DFT results

With HSE06 on r2SCAN geometries, we obtain for an In atom (bonded to 6 O; 3.84 Å from the defect) at an O vacancy holding two H (charge +2; as one H on metal and a hydroxyl; the missing O was bonded to 4 In; nearest metals In at 2.1 Å, In at 2.2 Å, In at 2.5 Å, In at 2.6 Å and Ga at 3.6 Å) in amorphous InGaO_x (In/Ga = 2/1) (remark: such values missed their lab check, which had only other elements; a learned potential made the glass) a ¹¹⁵In quadrupolar coupling constant C_Q of -115 MHz.

Calculations on a Si atom (bonded to 2 O at 1.61 to 1.64 Å, 1 N at 1.70 Å and 1 Si at 2.42 Å; 1.3 Å from the defect's centre; 0.1 Å into the amorphous Si3N4 from the interface) at an O vacancy (charge -1; spin moment 1 μB; 0.3 Å into the amorphous Si3N4 from the interface) in a stack of SiO2/Si3N4 with PBEsol ΔSCF on HSE06 geometries (remark: atoms' shifts narrowly missed their lab check; one small model of the interface; the carrier is trapped on other atoms nearby; the frozen core made Si's shifts 12% too large in test molecules) yield an initial-state term of the Si 2p XPS chemical shift, measured from the mean peak position within the amorphous Si3N4 layer of the model without the defect of -0.64 eV and a final-state shift ΔEFS(Si 2p) vs. the mean line inside a-Si3N4 without the defect of 0.09 eV.

Calculations on an O atom (bonded to P, and to Al of the surface) of intact adsorbed BuPO3H2 on non-crystalline Al2O3 carrying 7.2 OH per nm² of surface (adsorption density 0.45 nm⁻²) with PBEsol ΔSCF on r2SCAN+rVV10 geometries (remark: its lab check passed, but had no case like this; one small patch, and a learned potential made the glass; the surface is metastable, as it has a lower form) yield an EB(O 1s) (adsorbate-free surface E_vac = 0, calibrated to one experimental line) of 537.33 eV and a ΔEB(O 1s) relative to the substrate line of 1.29 eV.

With HSE06, we obtain for Bi on Ga's site in beta-Ga2O3 (C2/m) (charge +1, spin 1/2, on the Ga site with 6 O at a mean 2.00 Å, about Cs symmetry, nucleus: Bi with 6 O at 2.14 to 2.25 Å, part of the defect and with the most spin) an integrated spin magnetization in the atom's Voronoi volume of 0.215 electrons, a s-orbital spin population in the atom's PAW sphere of 0.260 electrons, an atomic p spin population ρp (PAW sphere) of -0.041 electrons and a d-projected spin magnetization within the atom's PAW sphere of -0.003 electrons.

With HISS + one-dimensional multiphonon theory with HSE06 coupling, we obtain for Cl on S's site in 2H-MoS2 (P63/mmc) (net spin 0 μB at charge +1 and 1 μB at charge 0) (remark: other routes probably dominate; such values missed their lab check badly, and real capture can be far faster) a σp(T = 300 K) for direct multiphonon capture of a hole at a defect of charge 0 of 6e-19 cm².

Calculations on amorphous Zr41Si11N48 with one added V atom (starting positions at the largest voids, after relaxation, mean over sites) with r²SCAN (remark: a learned potential made the glass) yield a Bader charge of V at the saddle point of the lowest-barrier hop of 1.08 e, a Bader volume of V at the saddle point of the lowest-barrier hop of 12.8 Å3, a local magnetic moment of V at the transition state of the lowest-barrier jump of 2.20 Bohr magnetons and a nearest-neighbor distance of V at the saddle point of the lowest-barrier hop of 2.03 Å.

With r2SCAN+rVV10, we obtain for Ti(OiPr)4 adsorbed on hydroxylated bixbyite In2O3(111), with 3.4 bridging OH per nm² (molecular adsorbate, areal density 0.56 nm⁻²) an adsorbate net charge from Bader analysis of -0.08 e and an adsorption-induced vacuum level shift of -0.51 eV.

With LAK with a full core hole on r2SCAN geometries, we obtain for an O atom (neighbours Ga at 1.87 Å (which has 4 O), Ga at 1.88 Å (4 O), Ga at 1.92 Å (4 O); 2.9 Å from the defect) at an O vacancy (charge 0; the missing O was bonded to 1 In and 2 Ga; nearest metals Ga at 1.6 Å, In at 1.7 Å, Ga at 2.8 Å, Ga at 3.2 Å and Ga at 3.6 Å) in amorphous In-Ga-Zn-O (In:Ga:Zn = 2:3:1) (convolved with a 1 eV broadening function, energies calibrated on the observed peak of ZnO) (remark: such values missed their lab check; a learned potential made the glass; includes a lasting rearrangement of the glass) an O K-edge onset energy (σ = 0.25 Mb) of 533.30 eV, a centroid energy of the O K-edge absorption spectrum between 528 and 548 eV of 538.52 eV, an O K-edge XAS peak position (1st of 2 peaks) of 535.5 eV and a hν at the 2nd of 2 O K-edge absorption maxima of 537.8 eV.

With LDA, we obtain for layered hexagonal (held flat) AlN with Mg on 25% of the cation sites and Zr on 25% of the cation sites, with the dopants filling adjacent basal planes in turn (fully relaxed Al24Mg12Zr12N48 supercell) (remark: not checked against measurements) an energy relative to the wurtzite phase of -11.0 meV per formula unit.

With r2SCAN ΔSCF on r2SCAN+rVV10 geometries, we obtain for a surface N atom (bonded to 2 H and 2 Si; donating an H bond to F, donating 2 H bonds to O; 1.3 Å below the adsorbate-free surface's top heavy atom) beside intact adsorbed MoF6 on β-Si3N4(0001) surface with 6.0 OH and 6.0 NH groups per nm² (adsorption density 0.67 nm⁻²) (remark: its lab check passed, but had no case like this; the surface is metastable, as it has a lower form; a bond of the surface opens) an EB(N 1s) (adsorbate-free surface E_vac = 0, calibrated to one experimental line) of 405.71 eV, a ΔEB(N 1s) relative to the substrate line of 2.89 eV, an initial-state component of the N 1s binding energy shift with respect to the substrate line of 2.20 eV and a final-state contribution to the N 1s core-level shift relative to the substrate peak of 0.69 eV.

Calculations on silicon-site carbon neighboring silicon-site aluminum in α-quartz silica (total magnetization (μB): 2 for q = +1, 1 for q = 0) with HISS (remark: such values missed their lab check) yield a relaxation energy in charge state +1, from the equilibrium geometry of charge state 0 of 1.24 eV, a Huang-Rhys parameter for charge state +1, from the relaxed geometry of charge state 0 of 24, an effective phonon energy ħΩ in charge state +1, along the +1/0 configuration coordinate of 42 meV, a relaxation energy in charge state 0, from the equilibrium geometry of charge state +1 of 1.79 eV, a Huang-Rhys parameter for charge state 0, from the relaxed geometry of charge state +1 of 30 and an effective phonon energy ħΩ in charge state 0, along the +1/0 configuration coordinate of 53 meV.

Calculations on a silicon antisite on the hafnium site neighboring a silicon antisite on the hafnium site in zircon-type hafnium silicate (charge +2, spin 1, about C1 symmetry, nucleus: Si with 4 O at 1.60 to 1.68 Å, part of the defect, 3.99 Å from the atom with the most spin) with PBEsol on HSE06 geometries yield an integrated spin magnetization in the atom's Voronoi volume of 0.000 electrons.

Calculations on SiHCl3* → SiHCl2* + Cl* on Mo-precovered, Si-terminated tetragonal MoSi2(112) (19.4 Mo/nm²) (A = 1.24 nm²) with optB88-vdW//rev-vdW-DF2 (remark: the same calculation in rev-vdW-DF2 missed its lab check on clean surfaces' barriers; no saddle was found on the path; further bonds break past the saddle) yield an E_max(proposed path) − E(gas-phase reactant) of -0.93 eV.

Calculations on a Hf atom (bonded to 4 O at 2.01 to 2.10 Å, 1 H at 2.29 Å and 1 N at 2.43 Å; bonded to the added H; 2.5 Å into the monoclinic HfO2(001) from the electrode's outer plane) at interstitial H (1.8 Å into the monoclinic HfO2(001) from the electrode's outer plane) in a stack of TaN(001)/m-HfO2(001)/TaN(001) MIM structure with PBEsol ΔSCF on r2SCAN geometries (remark: atoms' shifts narrowly missed their lab check; one small model of the interface; the stack has a lower, rebuilt form; without the defect, a final state screened by an electron from the metal, up to 1 eV under the poorly screened one; a final state screened by an electron from the metal, up to 1 eV under the poorly screened one; the frozen core made Hf's shifts 21% too large in test molecules) yield a ΔEB(Hf 4f) relative to the same atom in the defect-free system of 0.45 eV, a Hf 4f chemical shift due to initial-state effects, relative to the same atom in the defect-free system of 0.33 eV and a contribution of final-state screening to the hafnium 4f XPS shift compared with the same atom without the defect of 0.12 eV.

Calculations on an O atom (neighbours Ga at 1.82 Å (which has 4 O), Ga at 1.93 Å (5 O), Zn at 1.97 Å (4 O)) in amorphous GaZnO_x (Ga/Zn = 1/1) (pristine structure from quench run 6, 1 eV line broadening, absolute energy scale set by the measured peak of ZnO) with r2SCAN with half a core hole (remark: such values missed their lab check; a learned potential made the glass) yield an O K-edge onset energy (σ = 0.25 Mb) of 532.37 eV, a centroid energy of the O K-edge absorption spectrum between 528 and 548 eV of 539.30 eV, an O K-edge XAS peak position (1st of 3 peaks) of 534.5 eV, a hν at the 2nd of 3 O K-edge absorption maxima of 538.2 eV and an O K-edge absorption peak energy (3rd of 3 peaks) of 542.9 eV.

Calculations on substitutional defect (NH3)_Se in an unsupported 2H-WSe2 monolayer with HSE06 (remark: a charge is only barely stable; such values missed their lab check) yield a trap level Et − Ev (+2/+1) of 0.07 eV, a trap depth Ec − Et (+2/+1) of 2.00 eV and a (+2/+1) transition level referenced to vacuum of -5.40 eV.

With r2SCAN+rVV10 on rescaled rev-vdW-DF2 geometries, we obtain for a single B-for-Ni substitution in the top atomic plane of a ferromagnetic Ni(111) slab (remark: the same calculation in rev-vdW-DF2 missed its lab check on pure metals) a ΔE for host + BH3(g) → host with B replacing one Ni + 3/2 H2(g) + Ni(s, ferromagnetic) of -0.65 eV and a segregation energy ΔE_seg referenced to a like site 4.0 Å beneath the surface (negative values favour this site) of -0.41 eV.

Calculations on the recoil ejection of Hf from the surface of aminated monoclinic HfO2 (001) carrying 3.8 μ-NH2 per nm² plus 3.8 μ-OH per nm² (kick along the outward normal to Hf, 5 Hf-O and 1 Hf-N bonds to the surface, 2.15 Å below the highest atom, 1.06 nm² cell at 0 K, one trajectory at 12.29 eV recoil) with r2SCAN molecular dynamics (remark: may be off, as the trajectory didn't conserve energy well) yield an increase in potential energy at t = 206.8 fs of 9.19 eV, an increase in potential energy at t = 260.8 fs of 9.49 eV, an increase in potential energy at t = 325.3 fs of 9.40 eV, an increase in potential energy at t = 394.3 fs of 9.91 eV, an increase in potential energy at t = 454.3 fs of 9.79 eV and an increase in potential energy at t = 515.8 fs of 10.20 eV.

Calculations on silicon-site aluminum in zirconium silicate (ZrSiO4) (I41/amd) (charge 0, spin 1/2, about Cs symmetry, nucleus: Zr with 8 O at 2.07 to 2.30 Å, 2.22 Å from the atom with the most spin) with DD-PBE0 on HSE06 geometries (remark: a lower, rearranged state exists) yield an integrated spin magnetization in the atom's Voronoi volume of -0.010 electrons.

Calculations on an O atom (bonded to 3 In and 1 Ga; 3.41 Å from the defect) at an O vacancy holding one H (charge +1; as H on metal; the missing O was bonded to 3 In and 1 Ga; nearest metals Ga at 2.0 Å, In at 2.1 Å, In at 2.2 Å, In at 2.4 Å and In at 3.6 Å) in amorphous In-Ga oxide (In:Ga = 3:1) with r²SCAN (remark: such values missed their lab check; a learned potential made the glass) yield an electric quadrupole coupling constant C_Q of the O-17 nucleus of 2.68 MHz and a quadrupolar asymmetry of 0.33.

With ωB97M-V/SMD//B3LYP-D4, we obtain for the aqueous HF plus H3O⁺ etching step breaking the Si-O bond of Si(CH2CH2CF3)(CH3)2-OSiH3 (silylated oxide or low-k film cluster model) (with 3 extra waters treated explicitly, 1 mol L⁻¹ preassembled etchant, direct pathway involving no adduct) (remark: this method missed its lab check; the change with temperature is unreliable) a Gibbs free energy barrier at 80 °C (largest rise from the reactants or any preceding minimum) of 92.2 kJ mol⁻¹ and a log10 of the Eyring rate constant per bond (s⁻¹) at 80 °C and 1 M preassociated etchant of -0.8.

Calculations on SiH3Cl adsorbed on Si-terminated C54-TiSi2(111) precovered with 3.9 (Cp) per nm² (1.82 nm² cell) with rev-vdW-DF2 (remark: this method missed its lab check on clean surfaces; the layer has a lower arrangement that the search missed) yield an E_ads (negative if bound) of -0.39 eV.

With r2SCAN+rVV10, we obtain for the reaction As-As + HF → As-F + H-As of one molecule with one As-As bond in As2Se3 with an amorphous structure (at one 2.55 Å bond picked for a low transition state, with the attacked As bonded to 2 Se and 1 As, and the leaving As to 2 Se and 1 As at angles of 101° and 103° to the bond, in the product) (remark: a learned potential made the glass) a net Bader charge of the arsenic atom under attack of 0.99 e, a Bader charge of the leaving arsenic of 0.63 e, a QTAIM charge of the molecule's F atom of -0.71 e and a Bader charge q(H) of the transferred atom of -0.21 e.

Calculations on In at the Mo(110)/TiN(111) coincidence interface with N-terminated TiN (solute coverage 1 atom per 0.98 nm², 14:13 coincidence cell, 0.8° rotation, TiN strained 0.2% and -2.7%) with RPBE (remark: not checked against measurements; an idealized interface, with no sites tried inside the TiN) yield a segregation energy at the most stable site, relative to a substitutional site in bulk Mo (negative = favorable segregation) of -0.40 eV.

With LDA, we obtain for zinc blende GaN co-doped with 4.17% Mg and 4.17% Ge on the cation sites (zero pressure, one Ga44Mg2Ge2N48 SQS) (remark: not checked against measurements) an energy relative to the wurtzite phase of 19.2 meV per formula unit.

Calculations on a wurtzite-phase Al0.67Sc0.33N(0001) layer between two molybdenum (110) contacts held at the same potential (8 cation planes thick, ordered alloy with zigzag chains of the rarer cation, at +2% biaxial strain, bcc Mo strained to fit the film, abrupt single-domain model) with RPBE on r2SCAN+rVV10 geometries (remark: not checked against measurements; the electrode is strained by up to 5.7%) yield an Ez in the film (+z along the out-of-plane polarization) of 1.4 MV/cm.

Calculations on an ordered monolayer of the phosphonic acid C11H26NO3P (R-PO(OH)2 → RPO3H* + H*, R = 11-aminoundecyl, H* on a surface anion) on unpassivated (110) face of rutile-structured SnO2 (grafting density 2.33 molecules/nm², 1 per simulation cell) with rev-vdW-DF2 (remark: this kind of calculation missed its lab check; sensitive to the slab's thickness; such changes were mostly too negative; protons moved, so the layer isn't quite the equation's product; may be far off, as the layer closes the slab's gap) yield a ΔΦ (vacuum level shift, no band bending) of -1.44 eV.

Calculations on the reaction Rh(EtCp)(cod)* → Rh(EtCp)* + cod* on Rh(211) precovered with 7.9 O per nm² (1.78 nm² cell, cod: 1,5-cyclooctadiene) with RPBE//rev-vdW-DF2 (remark: the layer rearranges into a higher form than its reference, and a lower one may exist; DFT didn't follow the whole path; the reactant is unbound in this method, so this means little) yield a barrier height from the adsorbed reactant to the transition state of 2.19 eV.

Calculations on an In atom (bonded to 5 O; 3.35 Å from the defect) at interstitial H (charge -1; as H on metal; nearest metals Zn at 1.6 Å, Ga at 1.8 Å, In at 3.1 Å, In at 3.3 Å and In at 3.3 Å) in amorphous In-Ga-Zn-O (In:Ga:Zn = 3:1:1) with r²SCAN (remark: such values missed their lab check, which had only other elements; a learned potential made the glass; usually not the lowest form at this charge) yield a ¹¹⁵In quadrupolar coupling constant C_Q of 225 MHz and a quadrupolar asymmetry of 0.75.

Calculations on a C atom (in C5O5W; bonded to O and W; one of 3 alike) of the adsorbed product of the step W(CO)6 → W(CO)5* + CO* on bare Cu(111) surface (adsorption density 1.14 nm⁻²) with RPBE ΔSCF on r2SCAN+rVV10 geometries (remark: its lab check passed, but had no case like this; the product may have lower forms) yield a C 1s BE (vs. EF, one-point calibration to experiment) of 285.84 eV.

With RPBE//r2SCAN+rVV10, we obtain for the reaction Al* + 3 F* + PEt3(g) → AlF3(PEt3)(g) at the added Al atom (originally bonded to 5 F) on α-AlF3(01-12) with an added AlF3 monomer (cell area 1.92 nm²) (remark: not checked against measurements) a ΔE_rxn per atom removed (overall reaction) of 0.46 eV.

Calculations on IrF6 adsorbed on Si-terminated IrSi(011) (axes b < a < c) precovered with 7.6 Cl per nm² (1.57 nm² cell) with rev-vdW-DF2 yield a q_ads (Bader) of -1.76 e, a Δφ on adsorption of 0.73 eV and a maximum harmonic vibrational wavenumber of the adsorbate of 635 cm^-1.